Simulation summary

[DFT (PBE)] Al2BN3, two-dimensional structure: average in-plane Young's modulus of the sheet = 148.6 N/m
[DFT (PBEsol)] cadmium(II) bromide, two-dimensional structure: average in-plane Young's modulus of the sheet = 25.37 N/m
[DFT (PBEsol)] SrFI, sheet: average in-plane Young's modulus of the sheet = 50.16 N/m
[GFN1-xTB (tight binding)] Si7C, two-dimensional structure: average in-plane Young's modulus of the sheet = 58.14 N/m
[GFN1-xTB (tight binding)] B6P5N, two-dimensional structure: average in-plane Young's modulus of the sheet = 137.2 N/m
[DFT (PBEsol)] niobium disulphide, two-dimensional structure: average in-plane Young's modulus of the sheet = 92.04 N/m
[PET-OMat-S+D3(BJ) (machine-learned potential)] CdAsO3, two-dimensional structure: average in-plane Young's modulus of the sheet = 43.61 N/m
[PET-OMAD-S+D3(BJ) (machine-learned potential)] Al3BP4, sheet: average in-plane Young's modulus of the sheet = 66.82 N/m
[PET-OMAD-S (machine-learned potential)] W2MoS3Te3, two-dimensional structure: average in-plane Young's modulus of the sheet = 112.3 N/m
[Stillinger-Weber (force field)] tungsten telluride, two-dimensional structure: average in-plane Young's modulus of the sheet = 83.63 N/m
[PET-MAD-S 1.6 (machine-learned potential)] tin(IV) sulfide, two-dimensional structure: average in-plane Young's modulus of the sheet = 67.94 N/m
[SevenNet-0 (machine-learned potential)] Al6TeSe3S2, two-dimensional structure: average in-plane Young's modulus of the sheet = 52.60 N/m
[GFN1-xTB (tight binding)] Si3C5, two-dimensional structure: average in-plane Young's modulus of the sheet = 150.6 N/m
[SevenNet-l3i5 (machine-learned potential)] InSe, sheet: average in-plane Young's modulus of the sheet = 39.49 N/m
[DFT (PBE)] Si5C3, sheet: average in-plane Young's modulus of the sheet = 123.2 N/m
[DFT (PBEsol)] Ga6Se3Te2S, sheet: average in-plane Young's modulus of the sheet = 68.18 N/m
[DFT (PBE)] SnZrHfS6, two-dimensional structure: average in-plane Young's modulus of the sheet = 62.17 N/m
[PET-MAD-S 1.6 (machine-learned potential)] GaAl2In3S3Se3, two-dimensional structure: average in-plane Young's modulus of the sheet = 64.52 N/m
[DFT (PBE)] chromium(III) oxychloride, two-dimensional structure: average in-plane Young's modulus of the sheet = 127.9 N/m, maximum site-projected spin moment = 2.419 μ_B
[PET-MAD-S 1.6 (machine-learned potential)] Ga5AlSe6, two-dimensional structure: average in-plane Young's modulus of the sheet = 73.41 N/m
[PET-OMAD-S (machine-learned potential)] C, sheet: average in-plane Young's modulus of the sheet = 333.1 N/m
[PBE+D4] HAlO2, two-dimensional structure: average in-plane Young's modulus of the sheet = 178.4 N/m
[Stillinger-Weber (force field)] MoS2, sheet: average in-plane Young's modulus of the sheet = 97.71 N/m
[DFT (PBEsol)] InSbTe3, two-dimensional structure: average in-plane Young's modulus of the sheet = 48.52 N/m
[DFT (PBE)] ordered GaTe0.5S0.5, two-dimensional structure: average in-plane Young's modulus of the sheet = 60.74 N/m
[PET-MAD-S 1.6+D3(BJ) (machine-learned potential)] SiSSe, sheet: average in-plane Young's modulus of the sheet = 92.18 N/m
[DFT (PBE)] AlN, sheet: average in-plane Young's modulus of the sheet = 114.1 N/m
[SevenNet-0 (machine-learned potential)] In2Al4TeSe3S2, two-dimensional structure: average in-plane Young's modulus of the sheet = 47.34 N/m
[PET-OMAD-S (machine-learned potential)] silicon, two-dimensional structure: average in-plane Young's modulus of the sheet = 70.13 N/m
[MACE-MPA-0+D3(BJ) (machine-learned potential)] B6PN5, two-dimensional structure: average in-plane Young's modulus of the sheet = 120.9 N/m
[DFT (PBEsol)] H2Al2SO3, two-dimensional structure: average in-plane Young's modulus of the sheet = 162.1 N/m